Computed values

With r²SCAN, we obtain for a Zn atom (bonded to 4 O; 3.73 Å from the defect) at interstitial H (charge +1; as a hydroxyl; nearest metals Zn at 2.3 Å, Zn at 2.3 Å, Zn at 2.5 Å, Zn at 2.6 Å and Zn at 2.6 Å) in a-GaZnO (Ga:Zn = 1:5) (remark: such values missed their lab check; a learned potential made the glass; the sign means little, as η is near 1) a ⁶⁷Zn quadrupole coupling C_Q (eQV_zz/h) of 30.1 MHz and an electric-field-gradient (EFG) asymmetry η of 0.98. Calculations on a Zn atom (bonded to 4 O at 1.95 to 2.07 Å) (the higher in coupling of 2 such) in a-InZnO (In:Zn = 1:2) (defect-free, quenched sample 6) with r²SCAN (remark: such values missed their lab check; a learned potential made the glass) yield a ⁶⁷Zn quadrupole coupling C_Q (eQV_zz/h) of 15.7 MHz and an electric-field-gradient (EFG) asymmetry η of 0.23. With LAK on r2SCAN geometries, we obtain for a Zn atom (bonded to 5 O; to 4 O without the defect; 2.75 Å from the defect) at interstitial H (charge +1; as a hydroxyl; nearest metals Zn at 2.4 Å, Zn at 2.5 Å, Ga at 2.6 Å, Zn at 2.7 Å and Ga at 3.4 Å) in a-GaZnO (Ga:Zn = 1:2) (remark: such values missed their lab check; a learned potential made the glass; includes a lasting rearrangement of the glass) a ⁶⁷Zn quadrupole coupling C_Q (eQV_zz/h) of -7.0 MHz. With r²SCAN, we obtain for a Zn atom (bonded to 4 O; 3.07 Å from the defect) at an O vacancy (charge 0; the missing O was bonded to 1 In and 3 Zn; nearest metals In at 2.1 Å, Zn at 2.2 Å, Zn at 2.5 Å, Zn at 2.7 Å and Zn at 3.1 Å) in a-InZnO (In:Zn = 1:5) (remark: such values missed their lab check; a learned potential made the glass; it may ionize in a larger cell) a ⁶⁷Zn quadrupole coupling C_Q (eQV_zz/h) of 28.1 MHz and an electric-field-gradient (EFG) asymmetry η of 0.64. With r²SCAN, we obtain for a Zn atom (bonded to 4 O; 3.81 Å from the defect) at an O vacancy (charge 0; the missing O was bonded to 3 Ga; nearest metals Ga at 1.3 Å, Ga at 1.8 Å, Ga at 2.9 Å, Zn at 3.4 Å and Ga at 3.5 Å) in amorphous Ga-Zn oxide (Ga:Zn = 2:1) (remark: such values missed their lab check; a learned potential made the glass; includes a lasting rearrangement of the glass) a ⁶⁷Zn quadrupole coupling C_Q (eQV_zz/h) of -16.6 MHz and an electric-field-gradient (EFG) asymmetry η of 0.21. With LAK on r2SCAN geometries, we obtain for a Zn atom (bonded to 5 O; 2.95 Å from the defect) at interstitial H (charge -1; as a hydroxyl; nearest metals Zn at 2.3 Å, Zn at 2.4 Å, Ga at 2.6 Å, Zn at 2.9 Å and Ga at 2.9 Å) in a-GaZnO (Ga:Zn = 1:1) (remark: such values missed their lab check; a learned potential made the glass; metals trap two of the electrons; includes a lasting rearrangement of the glass) a ⁶⁷Zn quadrupole coupling C_Q (eQV_zz/h) of -17.1 MHz. With r²SCAN, we obtain for a Zn atom (with a share of the trapped electrons; neighbours O at 2.00, 2.04 and 2.09 Å; nearest metal Ga at 2.37 Å; 5.36 Å from the defect) at an O vacancy holding one H (charge -1; as H on metal; the missing O was bonded to 2 Ga and 2 Zn; nearest metals Zn at 1.8 Å, Zn at 2.2 Å, Ga at 2.7 Å, Ga at 3.1 Å and Ga at 3.4 Å) in amorphous In-Ga-Zn oxide (In:Ga:Zn = 1:3:6) (remark: such values missed their lab check; a learned potential made the glass; it may ionize in a larger cell; metals trap two of the electrons, and in HSE06 such forms are almost never as stable as charge +1) a ⁶⁷Zn quadrupole coupling C_Q (eQV_zz/h) of 30.9 MHz and an electric-field-gradient (EFG) asymmetry η of 0.51. With HSE06 on r2SCAN geometries, we obtain for a Zn atom (bonded to 4 O; 3.68 Å from the defect) (the lower in coupling of 2 such) at interstitial H (charge +1; as a hydroxyl; nearest metals Zn at 2.4 Å, Zn at 2.5 Å, Zn at 2.5 Å, Zn at 2.7 Å and In at 3.2 Å) in amorphous indium gallium zinc oxide with an atomic ratio of In:Ga:Zn = 1:1:4 (remark: such values missed their lab check; a learned potential made the glass; the sign means little, as η is near 1) a ⁶⁷Zn quadrupole coupling C_Q (eQV_zz/h) of -14.9 MHz. Calculations on a Zn atom (neighbours O at 1.94, 1.99 and 2.03 Å; H at 1.67 Å; nearest metal Zn at 2.69 Å; 1.67 Å from the defect) at an O vacancy with one H 2.1 Å away (charge -1; as H on metal; the missing O was bonded to 1 Ga and 3 Zn; the metals nearest to the vacant site are Ga at 1.5 Å, Zn at 1.7 Å, Zn at 1.8 Å, Zn at 2.0 Å and Zn at 3.3 Å) in amorphous indium gallium zinc oxide with an atomic ratio of In:Ga:Zn = 1:1:2 with HSE06 on r2SCAN geometries (remark: such values missed their lab check; a learned potential made the glass; it may ionize in a larger cell; metals trap two of the electrons, and in HSE06 such forms are almost never as stable as charge +1) yield a ⁶⁷Zn quadrupole coupling C_Q (eQV_zz/h) of 10.8 MHz and an electric-field-gradient (EFG) asymmetry η of 0.81. With r²SCAN, we obtain for a Zn atom (bonded to 4 O at 1.91 to 2.06 Å) in a-InZnO (In:Zn = 1:3) (defect-free, quenched sample 5) (remark: such values missed their lab check; a learned potential made the glass) a ⁶⁷Zn quadrupole coupling C_Q (eQV_zz/h) of 29.0 MHz and an electric-field-gradient (EFG) asymmetry η of 0.66. With HSE06 on r2SCAN geometries, we obtain for a Zn atom (with a share of the trapped electrons; neighbours O at 1.95, 2.04 and 2.11 Å; nearest metal In at 2.71 Å; 4.38 Å from the defect) at an O vacancy holding one H (charge -1; as H on metal; the missing O was bonded to 2 In and 1 Ga; nearest metals Ga at 2.0 Å, In at 2.4 Å, In at 2.4 Å, Zn at 3.1 Å and Ga at 3.1 Å) in amorphous indium gallium zinc oxide with an atomic ratio of In:Ga:Zn = 2:1:3 (remark: such values missed their lab check; a learned potential made the glass; it may ionize in a larger cell; metals trap two of the electrons, and in HSE06 such forms are almost never as stable as charge +1; includes a lasting rearrangement of the glass; the sign means little, as η is near 1) a ⁶⁷Zn quadrupole coupling C_Q (eQV_zz/h) of 15.6 MHz and an electric-field-gradient (EFG) asymmetry η of 1. With HSE06 on r2SCAN geometries, we obtain for a Zn atom (neighbours O at 1.93, 1.95 and 2.18 Å; H at 1.60 Å; nearest metal Zn at 2.82 Å; 1.6 Å from the defect) at interstitial H (charge -1; as H on metal; nearest metals Zn at 1.6 Å, Zn at 1.8 Å, In at 2.6 Å, Ga at 3.1 Å and Ga at 3.4 Å) in amorphous indium gallium zinc oxide with an atomic ratio of In:Ga:Zn = 2:3:1 (remark: such values missed their lab check; a learned potential made the glass; usually not the lowest form at this charge; includes a lasting rearrangement of the glass) a ⁶⁷Zn quadrupole coupling C_Q (eQV_zz/h) of 30.2 MHz and an electric-field-gradient (EFG) asymmetry η of 0.40. With r²SCAN, we obtain for a Zn atom (bonded to 4 O at 1.88 to 2.04 Å) in amorphous In-Ga-Zn oxide (In:Ga:Zn = 1:3:2) (defect-free, quenched sample 8) (remark: such values missed their lab check; a learned potential made the glass) a ⁶⁷Zn quadrupole coupling C_Q (eQV_zz/h) of -24.4 MHz and an electric-field-gradient (EFG) asymmetry η of 0.31. Calculations on a Zn atom (bonded to 4 O; 3.81 Å from the defect) at an O vacancy (charge 0; the missing O was bonded to 4 In; nearest metals In at 1.8 Å, In at 1.9 Å, In at 2.3 Å, In at 2.8 Å and Zn at 3.8 Å) in amorphous indium gallium zinc oxide with an atomic ratio of In:Ga:Zn = 3:1:1 with HSE06 on r2SCAN geometries (remark: such values missed their lab check; a learned potential made the glass; the structure isn't a minimum in HSE06; includes a lasting rearrangement of the glass) yield a ⁶⁷Zn quadrupole coupling C_Q (eQV_zz/h) of 11.6 MHz.